crystal, symmetry, case, method, remark, result
amorphous InGaZnO4 (cooled at 3 K/ps), -, "Zn atom (bonded to 4 O at 1.94 to 1.99 Å), defect-free, quenched sample 2", LAK on r2SCAN geometries, such values missed their lab check; a learned potential made the glass, ⁶⁷Zn quadrupole coupling constant (C_Q) 20.6 MHz
MoOCl4 on amorphous SiO2 bearing 4.1 nm⁻² F, -, "undissociated, 0.69 molecules/nm²", r2SCAN+rVV10, "one small patch, and a learned potential made the glass; the surface is metastable, as it has a lower form; at best metastable, as a reacted form is lower in r2SCAN+rVV10", deformation energy of the surface 0.03 eV; deformation energy of the adsorbate 0.00 eV; interaction energy of the deformed adsorbate and surface -0.73 eV; nonlocal vdW term of the adsorption energy -0.53 eV; ΔZPE_ads 0.02 eV; largest harmonic wavenumber of the adsorbed species 1057 cm⁻¹
wurtzite AlN with In on 16.7% of the cation sites and Gd on 16.7% of the cation sites, -, "stress-free, one quasi-random Al32In8Gd8N48 cell", r2SCAN+rVV10, -, "Q_Bader(Al), mean 2.49 e; Q_Bader(In), mean 1.51 e; Q_Bader(Gd), mean 1.87 e; Q_Bader(N), mean -2.22 e"
aqueous half-reaction [FeF4(H2O)2]⁻ + e⁻ ⇌ [FeF4]²⁻ + 2 H2O, -, -, PBE0-D3(BJ)/SMD//B3LYP-D4 with no outer waters and a literature proton hydration energy, the same calculation in ωB97M-V/SMD missed its lab check; the method's mean absolute error on like measurements is 0.38 V, E°_red (vs. SHE) -0.45 V
wurtzite AlN with 8.33% Sc on the cation sublattice, -, "(0001)-oriented film at +3% biaxial strain, single Al44Sc4N48 special quasirandom structure", r2SCAN+rVV10, not checked against measurements, static dielectric constant perpendicular to c at fixed strain 8.73; static dielectric constant along c at fixed strain 11.01
ordered Ga0.125Al0.875N, Cm, "W interstitial defect, alloy with an ordered atomic arrangement", r2SCAN with HSE06 band edges, a lower state may be missing; a charge may not be stable, highest stable charge state 5 e; lowest stable defect charge state -2 e
the reaction AlBrI* → AlI* + Br* on Al-terminated Al3Ti(110), -, -, RPBE//rev-vdW-DF2, -, activation energy from the adsorbed reactant 0.32 eV
wurtzite GaN with B on 2.08% of the cation sites, -, "stress-free, one quasi-random Ga47BN48 cell, uniform polarization reversal through the layered hexagonal structure", DFT-LDA, the same calculation in r2SCAN+rVV10 missed its lab check; real films switch at far lower fields, "Ec (intrinsic, max. path slope, forward) 38.5 MV/cm; backward-switching intrinsic Ec, from the steepest gradient of the energy–polarization path 38.5 MV/cm"